First-principles data

compound & system & theory & remark & result \\
\hline
gaseous SiMe3(NHtBu) & - & PBE0-D3(BJ) & - & Si-C distance (centre to ligand) 1.879 Å; Si-N distance (centre to ligand) 1.730 Å; intrinsic atomic orbital charge on the central Si 1.28 e; Bader charge on the central Si 2.94 e \\
a-InGaZnO$_4$ model prepared by cooling at 3 K/ps & O atom (bonded to 1 Ga and 2 Zn; 2.75 Å from the defect) at interstitial H (charge +1; as a hydroxyl; nearest metals Zn at 2.6 Å, Ga at 2.6 Å, Zn at 2.7 Å, In at 2.8 Å and In at 3.2 Å) & r²SCAN & such values missed their lab check; a learned potential made the glass; includes a lasting rearrangement of the glass & quadrupole coupling C_Q of ¹⁷O 5.17 MHz; field-gradient asymmetry η 0.37 \\